DFT results

KMnCl<sub>3</sub> (potassium manganese chloride) (space group P4/mbm, tetragonal) | r²SCAN+U | magnetic moment per atom: 0.00 Bohr magnetons per atom
AlVTi<sub>2</sub> (space group P4/mmm, tetragonal) | r2SCAN | magnetic moment per atom: 0.00 Bohr magnetons per atom
FeNb4Se8 (space group P63/mmc) | r2SCAN | magnetic moment per atom: 0.25 Bohr magnetons per atom
GdGePO (space group R-3m, rhombohedral) | r²SCAN+rVV10 | magnetic moment per atom: 0.00 Bohr magnetons per atom